Within DFT (PBEsol), monoclinic Au4Ag3Sn2 in C2/m, no. 12 is found to have a density of states within about 0.2 eV of the Fermi level of 0.252 states/eV per atom. Within DFT-LDA, the tetragonal PtGaAl4(110) surface in I41/amd, no. 141 (10.5 Å thick film) is found to have a density of states within about 0.2 eV of the Fermi level of 0.338 states/eV per atom. the tetragonal Fe2AlSi(110) surface in P4/mmm, no. 123 (7.9 Å thick film) was studied in DFT (PBEsol), where its density of states within about 0.2 eV of the Fermi level equals 0.933 states/eV per atom, its spin polarisation near the Fermi level equals -46.66 % and its largest spin moment on one atom equals 1.352 μB. Within HSE12, the tetragonal Ni3Ga2Al(110) surface in P4/mmm, no. 123 (8.1 Å thick film) is found to have a density of states within about 0.2 eV of the Fermi level of 0.310 states/eV per atom. Within r2SCAN meta-GGA, tetragonal iridium oxide in P42/mnm, no. 136 is found to have a density of states within about 0.2 eV of the Fermi level of 0.479 states/eV per atom. tetragonal Zn2In3 in P4/mbm, no. 127 was studied in r2SCAN+SOC, where its density of states within about 0.2 eV of the Fermi level equals 0.388 states/eV per atom. Within DFT-LDA, the (001) surface of RbCuTe3 in C2/c (15.4 Å film) is found to have a density of states within about 0.2 eV of the Fermi level of 0.406 states/eV per atom. Within HISS, a two-dimensional structure of monoclinic TaPt2S3Se3 in Cm, no. 8 (number of layers: 1) is found to have a density of states within about 0.2 eV of the Fermi level of 0.283 states/eV per atom. the hexagonal indium bismuthide(11-20) surface in P-6m2, no. 187 (12.0 Å thick film) was studied in HSE06 hybrid DFT, where its density of states within about 0.2 eV of the Fermi level equals 0.542 states/eV per atom. Within PBEsol+SOC, tetragonal Pt4NiAg in P4/mmm, no. 123 is found to have a density of states within about 0.2 eV of the Fermi level of 1.168 states/eV per atom, a largest spin moment on one atom of 0.563 μB and a largest orbital moment on one atom, in size of 0.045 μB. Within HISS, Mn5Rh in P-62m is found to have a density of states within about 0.2 eV of the Fermi level of 0.616 states/eV per atom. The (11-20) surface of BaLa2Pt in R-3m (6.3 Å film) was studied in HSE06 hybrid DFT, where its density of states within about 0.2 eV of the Fermi level equals 1.509 states/eV per atom. the monoclinic Au3Ag2CuIn2(010) surface in Cm, no. 8 (4.5 Å thick film) was studied in HSE06 hybrid DFT, where its density of states within about 0.2 eV of the Fermi level equals 0.363 states/eV per atom. cubic Sc6Si2C in Fm-3m, no. 225 was studied in r2SCAN meta-GGA, where its density of states within about 0.2 eV of the Fermi level equals 0.962 states/eV per atom. monoclinic Hf2TiSe2Te4 in C2/m, no. 12 was studied in r2SCAN meta-GGA, where its density of states within about 0.2 eV of the Fermi level equals 0.217 states/eV per atom. The (11-20) surface of Cr4AlGeC2 in P-6m2 (7.1 Å film) was studied in DFT (PBEsol), where its density of states within about 0.2 eV of the Fermi level equals 0.806 states/eV per atom, its spin polarisation near the Fermi level equals 9.67 % and its largest spin moment on one atom equals 1.859 μB. A (110) surface slab of Sc4Ru3Si (around 9 Å in thickness, indices relative to the ordered structure's axes, outermost Ru exchanged for Ni) was studied in DFT (PBEsol), where its density of states within about 0.2 eV of the Fermi level equals 0.638 states/eV per atom. SrMgAuAg in R3m was studied in DFT (PBEsol), where its density of states within about 0.2 eV of the Fermi level equals 0.450 states/eV per atom, its mean Fermi velocity equals 7.401 10⁵ m/s, its shear modulus (Hill average) equals 21.88 GPa, its Young's modulus (Hill average) equals 56.23 GPa, its elastic constant C11 equals 93.14 GPa and its elastic constant C12 equals 41.29 GPa. Within HSE06 hybrid DFT, the trigonal La3As2S(11-20) surface in P-3m1, no. 164 (12.8 Å thick film) (remark: doubtful) is found to have a density of states within about 0.2 eV of the Fermi level of 0.349 states/eV per atom. the orthorhombic Ir2NiCu2Al5(010) surface in Amm2, no. 38 (4.2 Å thick film) was studied in HISS, where its density of states within about 0.2 eV of the Fermi level equals 0.327 states/eV per atom. Within DFT (PBEsol), the tetragonal Ni2CuIn(100) surface in I-4m2, no. 119 (7.5 Å thick film) (remark: doubtful) is found to have a density of states within about 0.2 eV of the Fermi level of 0.817 states/eV per atom. the tetragonal Hf2NbCN2(110) surface in I4mm, no. 107 (11.2 Å thick film) was studied in r2SCAN meta-GGA, where its density of states within about 0.2 eV of the Fermi level equals 0.295 states/eV per atom. the tetragonal Ta3Nb2Au(110) surface in P4/mmm, no. 123 (9.4 Å thick film) was studied in r2SCAN meta-GGA, where its density of states within about 0.2 eV of the Fermi level equals 1.104 states/eV per atom. tetragonal CaLaS2 in P4/mmm, no. 123 was studied in optB88-vdW, where its density of states within about 0.2 eV of the Fermi level equals 0.281 states/eV per atom and its mean Fermi velocity equals 8.245 10⁵ m/s. A (110) surface slab of AuCu2Zn (thickness ≈ 9 Å, indexed as {101} in the underlying tetragonal cell) was studied in r2SCAN-L (remark: doubtful), where its density of states within about 0.2 eV of the Fermi level equals 0.309 states/eV per atom. Within HSE06 hybrid DFT, the monoclinic La2Ag2O5(100) surface in C2/m, no. 12 (18.4 Å thick film) is found to have a density of states within about 0.2 eV of the Fermi level of 0.204 states/eV per atom. Within HSE06 hybrid DFT, a (001) surface slab of Mg5TiIr6 (film thickness ~13 Å, {110}-oriented with respect to the parent cubic axes, Cd in place of the outermost Mg) is found to have a density of states within about 0.2 eV of the Fermi level of 0.281 states/eV per atom. the rhombohedral Ta4Nb3(0001) surface in R-3m, no. 166 (19.8 Å thick film) was studied in DFT (PBEsol), where its density of states within about 0.2 eV of the Fermi level equals 1.288 states/eV per atom. Within DFT-LDA, a (110) surface slab of MnNi3Ga (around 8 Å in thickness, indices relative to the ordered structure's axes, outermost Ni exchanged for Au) is found to have a density of states within about 0.2 eV of the Fermi level of 0.712 states/eV per atom, a spin polarisation near the Fermi level of -1.56 % and a largest spin moment on one atom of 3.331 μB. the tetragonal MnPtCu2(100) surface in I4/mmm, no. 139 (3.7 Å thick film) was studied in r2SCAN+rVV10 (remark: doubtful), where its density of states within about 0.2 eV of the Fermi level equals 0.351 states/eV per atom and its spin polarisation near the Fermi level equals 4.54 %. Within r2SCAN+SOC, tetragonal Ta5RhPt4 in P4/mmm, no. 123 is found to have a density of states within about 0.2 eV of the Fermi level of 0.605 states/eV per atom. The (110) surface of Mg4GaSn5 in P4/mmm (4.7 Å film) was studied in DFT (PBEsol), where its density of states within about 0.2 eV of the Fermi level equals 0.493 states/eV per atom.